First-principles data

compound; symmetry; system; method; remark; result
MgBe2Se3; Cc; -; PET-OMAD-S (machine-learned potential); -; volume 20 Å³ per atom
BF₅LiNa; C2/c, No. 15; -; AM05; doubtful: it includes the strain energy of another functional's geometry; energy of mixing from Li2BF5 and Na2BF5 in the I41/amd structure 0.046 meV/atom
sodium aluminum dioxide; I-42d, No. 122; -; GGA-PBEsol; without LO-TO splitting; highest zone-center phonon 788 cm⁻¹
AlGaSe₃; Cmc2₁, No. 36; -; vdW-DF2; -; formation energy -0.7 eV per atom
La2Hf2O7; C2/m; on the lattice of La2Ti2O7; GGA-PBEsol; -; theoretical smallest direct gap 3.801 eV
SeSr₂Te; P4/mmm, No. 123; -; GGA-PBEsol; -; "lowest optical phonon at the zone centre (negative if imaginary) 53.73 cm⁻¹; mean lattice thermal conductivity at 300 K 5.582 W/(m K); lattice thermal conductivity across the c axis at 300 K 5.888 W/(m K); lattice thermal conductivity along the c axis at 300 K 4.970 W/(m K); mean lattice thermal conductivity at 300 K with a single isotope of each element 5.697 W/(m K)"
Ta4NbVC3; P3m1; -; r²SCAN; -; phonon-limited resistivity at 300 K 24 μΩ cm
Ca2YS3; P-3m1; +3% uniaxial strain along [0001]; PET-OMat-S (machine-learned potential); -; volume 23 Å³ per atom